Computed values

formula  space group  case  method  remark  formation energy from the elements [eV per atom]
Cs3AlF6  I4/m, no. 87  -  rSCAN  doubtful: it includes the strain energy of another functional's geometry  -3.42
As2SeTe2  R-3m, no. 166  -  rVV10  -  -0.05
Ba4PtAg  C2/m, no. 12  -  BEEF-vdW  -  -0.45
CuGeS3  P21/m  -  r2SCAN+rVV10  -  -0.35
Au4B  R-3m, no. 166  -  PET-OMAD-S (machine-learned potential)  -  0.22
Nb2VPt  P4_2/mmc, no. 131  FM ordering  optB86b-vdW  doubtful: it includes the strain energy of another functional's geometry  -0.33
CdGa4Se7  C2/c, no. 15  -  AM05  doubtful: it includes the strain energy of another functional's geometry  -0.51
MoCr3Al2C2  P3m1, no. 156  -  HSE06 hybrid DFT  -  0.21
KLa2NbO6  R3, no. 146  -  HSE06 hybrid DFT  doubtful: it includes the strain energy of another functional's geometry  -3.10
Zr2Ti2C3N  R-3m, no. 166  -  SCAN+rVV10  -  -1.24
K2NbBr2I4  I4/mmm, no. 139  -  DFT (PBEsol)  -  -1.19
LaAg5Se4  C2/m  -  HSE06 hybrid DFT  doubtful: it includes the strain energy of another functional's geometry  -0.69
ordered CaAl1.5Ga2.5  Amm2, no. 38  -  r2SCAN+SOC  -  -0.34
CuSn2Te3  Immm, no. 71  -  DFT-LDA  doubtful: it includes the strain energy of another functional's geometry  -0.07
Ca2Co2Cu  Immm, no. 71  -  SevenNet-l3i5 (machine-learned potential)  doubtful: it relaxed to a cell whose proportions differ from the given one's by over 8%  0.06
SrAu4Bi4  I4/m, no. 87  -  r2SCAN meta-GGA  -  -0.25